crystal	space group	case	theory	remark	result
triclinic SnZn4PbO4	P1, triclinic	(001)-oriented surface	RPBE	relaxed again to a volume 10% larger than its try's	H adsorption energy (RPBE) 0.30 eV; ΔE_ads(OH) at the RPBE level 0.44 eV; RPBE adsorption energy of H relative to that of OH -0.14 eV
löllingite-type RuAs2	-	(101)-oriented surface	RPBE	-	H adsorption energy (RPBE) -0.06 eV
MnPd5Hg2	C2/m	(001) surface	RPBE	-	H adsorption energy (RPBE) -0.02 eV
cubic TiHf6N8	Fm-3m, cubic	(100)-oriented surface	RPBE	-	H adsorption energy (RPBE) -0.06 eV
tetragonal GaPtSi	P4/nmm, tetragonal	(101)-oriented surface	RPBE	-	H adsorption energy (RPBE) -0.18 eV; ΔE_ads(CO) at the RPBE level -0.33 eV; RPBE adsorption energy of H relative to that of CO 0.15 eV
tetragonal GaReW	P4/nmm, tetragonal	(001)-oriented surface, slab: large	RPBE	-	H adsorption energy (RPBE) -0.40 eV; Cl adsorption energy (RPBE) -1.32 eV; difference in energy of adsorption (H minus Cl) at the GGA-RPBE level 0.91 eV
monoclinic Zr6In2P3S6	C2/m, monoclinic	(001)-oriented surface	RPBE	-	H adsorption energy (RPBE) 1.20 eV
Cu2NiGe	Pmmn	(010) surface	RPBE	relaxed again to a volume 9% larger than its try's	H adsorption energy (RPBE) -0.37 eV
LaPd2Ga3	P6/mmm	(10-10) surface	RPBE	-	H adsorption energy (RPBE) -0.28 eV; ΔE_ads(CO) at the RPBE level -0.73 eV; RPBE adsorption energy of H relative to that of CO 0.45 eV
NbCu2Au15In2	Pm	(100) surface	RPBE	-	H adsorption energy (RPBE) 0.24 eV
tetragonal MgSrSi	P4/nmm, tetragonal	(001)-oriented surface, slab: large	RPBE	-	H adsorption energy (RPBE) 0.30 eV; ΔE_ads(CO) at the RPBE level -0.34 eV; RPBE adsorption energy of H relative to that of CO 0.64 eV
tetragonal Ni10KGe5	P4/m, tetragonal	(001)-oriented surface	RPBE	-	H adsorption energy (RPBE) -0.07 eV
tetragonal PbVNi2	I4/mmm, tetragonal	(001)-oriented surface, slab: large	RPBE	-	H adsorption energy (RPBE) -0.14 eV; ΔE_ads(OH) at the RPBE level 0.75 eV; RPBE adsorption energy of H relative to that of OH -0.89 eV
cubic NiLi2Ge	F-43m, cubic	(111)-oriented surface	RPBE	-	H adsorption energy (RPBE) -0.31 eV
tetragonal BiIn	P4/nmm, tetragonal	(001)-oriented surface	RPBE	-	H adsorption energy (RPBE) 0.86 eV; ΔE_ads(HCOO) at the RPBE level 0.10 eV; RPBE adsorption energy of H relative to that of HCOO 0.76 eV
orthorhombic RhPd2BiTe2	Pnma, orthorhombic	(001)-oriented surface, slab: large	RPBE	-	H adsorption energy (RPBE) 0.02 eV; S adsorption energy (RPBE) 0.26 eV; difference in energy of adsorption (H minus S) at the GGA-RPBE level -0.23 eV